With GGA-PBEsol, we obtain for orthorhombic Ni4MnCu3 [Fmm2, No. 42] (remark: doubtful: the cell and its end members may not have kept one structure) an excess enthalpy over a mechanical mixture of Pmmn NiCu and Pmmn NiMn of 1.665 meV atom⁻¹.